Simulation summary

Within ωB97M-V//ωB97X-D3(BJ), the gas-phase dissociation CF3CH2CF3⁻ (rearranged) → CF3CHCF3 + H⁻ (parent molecule: 1,1,1,3,3,3-hexafluoropropane) (remark: not checked against measurements; the ion is at best metastable) is found to have an energy change on dissociation at 0 K of 3.16 eV.
the gas-phase dissociation HfCl2(NEt2)⁺ (rearranged) → HfCl2 + NEt2⁺ (rearranged) was studied in ωB97M-V//ωB97X-D3(BJ) (remark: not checked against measurements), where its energy change on dissociation at 0 K equals 2.72 eV.
Within ωB97M-V//ωB97X-D3(BJ), TiF2Cl⁺ formation from gaseous TiF3Cl⁺ by neutral loss of F (remark: not checked against measurements) is found to have an energy change on dissociation at 0 K of 2.77 eV.
PdCl⁺ → Cl⁺ + Pd (gas phase) was studied in ωB97M-V//ωB97X-D3(BJ) (remark: not checked against measurements), where its energy change on dissociation at 0 K equals 5.99 eV.
the gas-phase dissociation SiHFBrI⁺ → SiHFI⁺ + Br was studied in ωB97M-V//ωB97X-D3(BJ) (remark: not checked against measurements), where its energy change on dissociation at 0 K equals 1.76 eV.
the gas-phase dissociation GaMe3(PH3)⁻ → GaMe3⁻ + PH3 was studied in ωB97M-V//ωB97X-D3(BJ) (remark: not checked against measurements; the ion is at best metastable; a dipole-bound anion wouldn't show in this basis), where its energy change on dissociation at 0 K equals 0.18 eV.
VOF3⁻(g) → VOF2(g) + F⁻(g) was studied in ωB97M-V//ωB97X-D3(BJ) (remark: not checked against measurements), where its energy change on dissociation at 0 K equals 4.37 eV.
Within ωB97M-V//ωB97X-D3(BJ), anion dissociation (SiBr3I⁻ → SiBr3⁻ + I, gas phase) (remark: not checked against measurements) is found to have an energy change on dissociation at 0 K of 1.18 eV.
Within ωB97M-V//ωB97X-D3(BJ), CHF2⁺ formation by elimination of neutral CH2FCF2 from gas-phase CHF2CF2CH2F⁺ (parent molecule: 1,1,2,2,3-pentafluoropropane) (remark: not checked against measurements) is found to have an energy change on dissociation at 0 K of 1.36 eV.
Within ωB97M-V//ωB97X-D3(BJ), the gas-phase dissociation HfH(NMe2)3⁻ → Hf(NMe2)3 + H⁻ (remark: not checked against measurements; more diffuse functions might bind the anion more; the ion is at best metastable) is found to have an energy change on dissociation at 0 K of 2.19 eV.
the gas-phase dissociation AcOtBu⁺ → (CH3)3COC(O)CH2⁺ (rearranged) + H (parent molecule: tert-butyl acetate) was studied in ωB97M-V//ωB97X-D3(BJ) (remark: not checked against measurements), where its energy change on dissociation at 0 K equals 2.48 eV.
Within ωB97M-V//ωB97X-D3(BJ), NH2⁺ formation by elimination of neutral GeCl(NH2) from gas-phase GeCl(NH2)2⁺ (remark: not checked against measurements) is found to have an energy change on dissociation at 0 K of 5.67 eV.
Within ωB97M-V//ωB97X-D3(BJ), anion dissociation (MoClBr4⁻ → MoClBr3⁻ + Br, gas phase) (remark: not checked against measurements; unsure, as CCSD(T) disagrees) is found to have an energy change on dissociation at 0 K of 2.38 eV.
Within ωB97M-V//ωB97X-D3(BJ), the gas-phase dissociation In(MeCp)Me2⁻ (rearranged) → InMe2 + MeCp⁻ (remark: not checked against measurements) is found to have an energy change on dissociation at 0 K of 1.42 eV.
gas-phase NH2 elimination from SiCl2(NH2)2⁻ yielding SiCl2(NH2)⁻ was studied in ωB97M-V//ωB97X-D3(BJ) (remark: not checked against measurements; the ion is at best metastable), where its energy change on dissociation at 0 K equals 2.26 eV.
Within ωB97M-V//ωB97X-D3(BJ), RuI(CO)⁻(g) → Ru(CO)(g) + I⁻(g) (remark: not checked against measurements) is found to have an energy change on dissociation at 0 K of 2.04 eV.
Within ωB97M-V//ωB97X-D3(BJ), the gas-phase dissociation ZnMe2(SMe2)⁺ → ZnMe(SMe2) + CH3⁺ (remark: not checked against measurements) is found to have an energy change on dissociation at 0 K of 5.18 eV.
Within ωB97M-V//ωB97X-D3(BJ), the gas-phase dissociation ZrF4(py)⁻ → ZrF3(py) + F⁻ (py: pyridine) (remark: not checked against measurements) is found to have an energy change on dissociation at 0 K of 4.28 eV.
Within ωB97M-V//ωB97X-D3(BJ), the gas-phase dissociation Li(allyl)⁻ → Li⁻ + allyl (remark: not checked against measurements; more diffuse functions might bind the anion more) is found to have an energy change on dissociation at 0 K of 1.81 eV.
the gas-phase dissociation Pd(allyl)2⁻ → Pd(allyl)⁻ (rearranged) + allyl was studied in ωB97M-V//ωB97X-D3(BJ) (remark: not checked against measurements; the ion is at best metastable), where its energy change on dissociation at 0 K equals 2.01 eV.
the gas-phase dissociation InMe(PH3)⁺ → InMe + PH3⁺ was studied in ωB97M-V//ωB97X-D3(BJ) (remark: not checked against measurements), where its energy change on dissociation at 0 K equals 3.11 eV.
Within ωB97M-V//ωB97X-D3(BJ), the gas-phase dissociation TiF4(OMe2)⁺ (in loosely held pieces) → TiF4 + Me2O⁺ (remark: not checked against measurements) is found to have an energy change on dissociation at 0 K of 0.21 eV.
Within ωB97M-V//ωB97X-D3(BJ), the gas-phase dissociation CF3SO3H⁻ (in loosely held pieces) → CF2SO2OH + F⁻ (parent molecule: trifluoromethanesulfonic acid) (remark: not checked against measurements) is found to have an energy change on dissociation at 0 K of 3.59 eV.
CO⁺ formation by elimination of neutral FeI(CO)3 from gas-phase FeI(CO)4⁺ was studied in ωB97M-V//ωB97X-D3(BJ) (remark: not checked against measurements; a ground state's spin is unsure), where its energy change on dissociation at 0 K equals 7.28 eV.